Q: What does AM05 give for scheelite-type LuVO4 [I41/a] (remark: doubtful: it includes the strain energy of another functional's geometry)?
A: The formation energy from the elements is -3.0 eV per atom.

Q: What does HSE06+BSE give for Al2SiGeO6 [#157]?
A: The real part of the complex refractive index at 589 nm with excitonic effects is 1.885.

Q: What does r2SCAN+rVV10 give for Ga at a substitutional site (Ga_{Co}) in α-cobalt [#194] (1 out of 36)?
A: The substitution energy is -0.2 eV.

Q: What does DFT-r2SCAN give for CuPt3Co4O8 [R-3m] (remark: doubtful)?
A: The density of states N(E) averaged over approximately E_F ± 0.4 eV is 0.204 states/eV per atom.

Task: estimate the DFT-r2SCAN result for CsCdTlCl6 [#149].
Answer: formation energy from the elements -1.4 eV per atom

Q: What does DFT-PBEsol give for the InGeI3 (110) surface [#63] (t_film = 12.4 Å)?
A: The E_surf is 0.2 J/m2.

Task: estimate the DFT-PBEsol result for the MgSc3Fe2 (101) surface [#123] (t_film = 11.9 Å).
Answer: work function 3.5 eV

Task: estimate the DFT-r2SCAN result for a neutral Ti antisite on the Si site (Ti_{Si}) (next to 4 Mo, 2 Si and 4 Ti) in Ti2Mo4Si5 [#15] (44-atom simulation cell).
Answer: density of states N(E) averaged over approximately E_F ± 0.4 eV 0.589 states/eV per atom